Calculated properties

Bi3InSe6 (Cmc21)
functional: HSE06
heat of formation: -0.38 eV atom⁻¹

Rb2Au2SeTe (Amm2), (010) surface, 3.5 Å film
functional: SG4
remark: doubtful: it includes the strain energy of another functional's geometry
E$_{surf}$: 0.16 J/m2

trigonal SnLiRbCl$_{6}$ (P312, #149), (11$\bar{2}$0) surface, film thickness 6.5 Å
functional: PBEsol
E$_{surf}$: 0.08 J/m2

W2TlInO2Br8 (P-1)
functional: LDA
remark: doubtful: it includes the strain energy of another functional's geometry
heat of formation: -1.31 eV atom⁻¹

tetragonal PbSr$_{4}$S$_{5}$ (I4/m, #87), (110) surface, film thickness 20.0 Å
functional: OFR2
E$_{vac}$ − E$_{CBM}$: 1.36 eV

Ga4Al4PAs7 (R3), Ge substituting for Al (site 2 of 2), 1 in 8
functional: HSE06
remark: doubtful: a hybrid seldom loses a moment, so this one has probably kept a false state from its start
total magnetic moment per cell: 0.000 μB
largest local spin magnetic moment μ$_{spin}$: 0.000 μB

orthorhombic HfNAt (Pmmn, #59)
functional: PET-MAD-S 1.6+D3(BJ) (machine-learned potential)
average volume per atom: 24.5 A^3/atom

AuAlS2 (R-3m)
functional: PET-OMat-S+D3(BJ) (machine-learned potential)
lowest zone-centre optic mode frequency (negative when imaginary): 73.49 1/cm

orthorhombic ZnHg$_{2}$O$_{3}$ (Cmc2$_{1}$, #36), (100) surface, film thickness 15.8 Å
functional: HSE06
E$_{vac}$ − E$_{CBM}$: 4.89 eV

cubic MnCrVTi (F$\bar{4}$3m, #216), (110) surface, film thickness 4.1 Å
functional: PBEsol
E$_{surf}$: 2.83 J/m2

trigonal InFe$_{2}$Ba$_{3}$O$_{9}$ (P$\bar{3}$m1, #164)
functional: PBEsol+DMFT
largest long-lived d-shell local moment in the paramagnetic state: 3.429 μB
max. instantaneous d moment: 3.632 μB

tetragonal Al$_{2}$Ti (I4$_{1}$/amd, #141), Zn substituting for Ti, site fraction 1/8
functional: r2SCAN
density of electronic states g(E) within roughly 0.4 eV on either side of the Fermi level: 0.428 states/eV per atom

orthorhombic RuTa (Cmmm, #65), (110) surface, film thickness 9.0 Å
functional: v2-sregTM
density of electronic states g(E) within roughly 0.2 eV on either side of the Fermi level: 0.593 states/eV per atom

Mn3Cu4Ge2 (P-62m)
functional: SevenNet-0 (machine-learned potential)
remark: without LO-TO splitting
highest Γ-point phonon frequency: 200 1/cm

monoclinic CrLiBr$_{4}$ (P2/m, #10), two-dimensional (2D) nanosheet, layer count 2
functional: HISS
hole effective mass (harmonic mean over directions): 0.974 m₀
largest local spin magnetic moment μ$_{spin}$: 3.052 μB

orthorhombic MnCa$_{3}$N$_{3}$ (Cmcm, #63), C substituting for N (5-fold site), site fraction 1/12
functional: r2SCAN+rVV10
energy of substitution: 2.35 eV